DFT results

Crystal & Symmetry & Theory & Remark & Largest local magnetic moment (spin contribution) [μ_B] \\
\hline
orthorhombic CsGdCdTe3 (cesium gadolinium cadmium telluride) & Cmcm & DFT-r2SCAN & - & 7.017 \\
Fe2TeSO8F2 & C2 & PBE0 & not the ground state & 4.085 \\